DFT results

Mo-Ag compound MoAg4 (#87); PBEsol; calculated band gap: 0.00 eV
Nb-Pt compound NbPt3 (#221), uniaxially strained by -1.5% along [001]; PBEsol+DMFT; largest lasting moment of a d shell in the paramagnet: 0.361 μB; largest instantaneous moment of a d shell: 1.741 μB; mass enhancement of the quasiparticles: 1.172